Q: What does r²SCAN+rVV10 give for Bi3SbSe6 (P21/m)?
A: The shear modulus is 15 GPa and the Young's modulus is 39 GPa.

Q: What does r²SCAN give for ordered AgGa0.5Al0.5S2(102) (I-4)?
A: The surface energy is 0.57 J/m2.

Q: What does r²SCAN+rVV10 give for BiThTe(110) (P4/nmm)?
A: The work function is 3.54 eV.

Q: What does r²SCAN+rVV10 give for BaCaMgAs2 (Cmc21)?
A: The volume is 27.9 Å³/atom.

Task: estimate the ensemble Monte Carlo (on r²SCAN's valleys corrected by HSE06, with an input set by hand) result for chalcopyrite CdGeP2 (I-42d) (bands: hse06, direction: fastest, kelvin: 300, field: 100, length: 50, height: 0.08) (remark: with an input chosen by hand).
Answer: maximum drift velocity of electrons 0.54 10⁷ cm/s, field at which electrons reach 90% of their maximum velocity 27 kV/cm, fall of the electrons' velocity between the field of its maximum and twice that field 5 %, drift velocity of electrons at 100 kV/cm 0.53 10⁷ cm/s, mean energy of electrons at 100 kV/cm 0.188 eV and mean velocity of electrons over their first 50 nm at 100 kV/cm 0.64 10⁷ cm/s

Task: estimate the harmonic phonons (r²SCAN+U, with PBEsol+U's Born charges) result for ZnNi9O10 (P-1).
Answer: lowest optical phonon at Γ (negative if imaginary) by r2SCAN+U 154 cm⁻¹, mean phonon frequency by r2SCAN+U 319 cm⁻¹, zero-point energy by r2SCAN+U 59.4 meV per atom, top of the phonon spectrum by r2SCAN+U 573 cm⁻¹ and harmonic heat capacity per volume at 298 K by r2SCAN+U 3.648 MJ/(m³·K)

Q: What does r²SCAN give for Pd4As3Se5 (R3)?
A: The energy of formation is -0.35 eV/atom.

Task: estimate the r²SCAN+rVV10 result for Sb3TeS2 (P-3m1).
Answer: volume 27.8 Å³/atom

Q: What does HSE06 give for KLaTa2O7 (Amm2)?
A: The energy of formation is -3.04 eV/atom.

Q: What does r²SCAN give for CuBC4N4 (P-43m)?
A: The bulk modulus is 68 GPa.

Task: estimate the r²SCAN+rVV10 result for Bi2SbSe4(20-1) (C2/m).
Answer: surface energy 0.27 J/m2

Q: What does r²SCAN give for VFe14Al(110) (Cmmm)?
A: The surface energy is 2.56 J/m2.

Q: What does HSE06 give for Ba5Bi3O (I4/mcm)?
A: The theoretical least direct gap is 0.44 eV, the density is 6.28 g/cm³ and the energy above competing phases is 6 meV/atom.

Task: estimate the Boltzmann equation in r²SCAN+rVV10 result for ordered Ag2Te0.5S2.5 (P-1) (temperature: 300).
Answer: mean width of the phonons, as a share of their frequency, at 300 K by the Boltzmann equation in r2SCAN 17.01 %

Q: What does r²SCAN give for Ba3Al10TiO20(310) (C2/m) (remark: perhaps lowered by a distortion)?
A: The surface energy is 1.46 J/m2.

Task: estimate the r²SCAN+rVV10, for the best-conducting or the mean polarisation result for La5In2Te2 (Cmce) (remark: above a zero of ε1 at 0.31 eV that is too damped to count).
Answer: energy of the lowest plasmon for the best-conducting or the mean polarisation 12.41 eV